DFT results

Q: What does HSEsol give for a HfNb2IrO8(100) slab (Cmmm, #65) (t_film = 10.2 Å) (remark: doubtful: it includes the strain energy of another functional's geometry)?
A: The surface energy γ is 1.96 J m⁻².

Q: What does MACE-MPA-0 (machine-learned potential) give for Li substituting for Pt in L11 PtCu (R-3m) (1 in 16)?
A: The energy of substitution is -0.25 eV.

Q: What does PET-MAD-S 1.6 (machine-learned potential) give for the point defect Ga_B in Mg2Ir5B2As (P4/mbm, #127) (on 1 of 12 sublattice sites)?
A: The energy of substitution is 1.68 eV.

Task: estimate the HSE result for the point defect Cl_i⁰ in La4CoCl5 (C2/m, #12) (30-site supercell).
Answer: calculated largest eigenvalue gap in the neighborhood of the Fermi level 0.439 eV and calculated HOMO-LUMO energy gap ΔE_HL 0.000 eV